DFT results

Formula & Space group & Functional & Bandwidth of hyperbolic dispersion [eV] & Interband ε$_{2}$ averaged over 800–2500 nm \\
\hline
LaAuZn$_{2}$ intermetallic & Amm2, no. 38 & r2SCAN meta-GGA & 0.00 & 49 \\
Sr2Ca2Pd15 & R-3m & r2SCAN meta-GGA & 0.00 & 40 \\
BaPtZn$_{2}$Sn intermetallic & I4mm, no. 107 & r2SCAN meta-GGA & 0.00 & 30 \\
lanthanum lutetium oxide LaLuO$_{2}$ & R$\bar{3}$m, no. 166 & r2SCAN meta-GGA & 0.23 & 32 \\
SrCuZn$_{6}$ intermetallic & P4/mmm, no. 123 & r2SCAN meta-GGA & 0.00 & 48 \\
scandium gallium germanide Sc$_{5}$GaGe$_{2}$ & I4/mcm, no. 140 & r2SCAN meta-GGA & 0.00 & 33 \\
LaRh$_{2}$Al$_{2}$ intermetallic & I4/mmm, no. 139 & r2SCAN meta-GGA & 0.00 & 39 \\
silver sulfide AgS$_{4}$ & C2/m, no. 12 & r2SCAN+rVV10 & 0.59 & 6.9 \\
AuGaSn intermetallic & P$\bar{1}$, no. 2 & r2SCAN meta-GGA & 0.00 & 47 \\
La8PtZn2 & C2/m & r2SCAN meta-GGA & 0.00 & 54 \\
TaVAl$_{2}$ intermetallic & P4/mmm, no. 123 & r2SCAN meta-GGA & 0.00 & 51 \\
Ti$_{2}$NbRh intermetallic & P4/mmm, no. 123 & r2SCAN meta-GGA & 0.00 & 54 \\